Computed values

* magnesium sesquicarbide (C2/m, no. 12), (010) surface plane, 14.0 Å film: hybrid DFT (HSE06) calculated band-gap energy 2.47 eV
* AuPd₅ (P4/mmm, no. 123): HSE03 calculated band-gap energy 0.00 eV
* Cu3Au-type Ir₃Ti: optPBE-vdW calculated band-gap energy 0.00 eV
* RhPtCu2 (R3m): hybrid DFT (HSE06) calculated band-gap energy 0.00 eV
* NaC (Immm), (010) surface, 8.1 Å film: DFT (r2SCAN) calculated band-gap energy 3.52 eV
* ZnGdPO (R3̄m, no. 166): DFT (r2SCAN) calculated band-gap energy 1.20 eV
* Nb₃Ta₄ (P6/mmm, no. 191): hybrid DFT (HSE06) calculated band-gap energy 0.00 eV
* CaSr₅SSe₃Te₂ (Cm, no. 8): hybrid DFT (HSE06) calculated band-gap energy 2.65 eV